Calculated properties

We ran HSE06 hybrid DFT on amorphous Ga2O3 (remark: a learned potential made the glass) and found that its share of the lowest empty state on Ga is 46 % and its share of the lowest empty state on O is 54 %.